Within DFT (PBEsol), cubic manganese disulfide (MnS2) (space group Fd-3m) is found to have a lattice constant a of 9.360 Å, a density of 3.857 g/cm³, a mean distance to the nearest neighbour of 2.304 Å, a shortest distance from Mn to its first shell of neighbours of 2.304 Å and a longest distance from Mn to its first shell of neighbours of 2.304 Å. Measurements on MnS2 (pyrite, Pa-3) find a density of 3.4816 g/cm³ (301 K, X-ray diffraction).
trigonal SnSiO4 (space group P-3m1) was studied in SevenNet-0 (machine-learned potential), where its elastic constant C44 equals 17.50 GPa, its Poisson's ratio (Hill average) equals 0.380, its longitudinal speed of sound in a polycrystal equals 7.171 km/s, its transverse speed of sound in a polycrystal equals 3.160 km/s and its elastic Debye temperature equals 376.2 K.
Within PET-OMat-S (machine-learned potential), hexagonal Sn3Sb4 (space group P6_3/m) is found to have an elastic constant C11 of 15.66 GPa, an elastic constant C12 of 18.03 GPa, an elastic constant C13 of 14.71 GPa, an elastic constant C33 of 35.57 GPa and an elastic constant C44 of 8.41 GPa.
A two-dimensional crystal of ReNb2S6 was studied in rSCAN (remark: doubtful: it includes the strain energy of another functional's geometry), where its formation energy equals -1.09 eV per atom.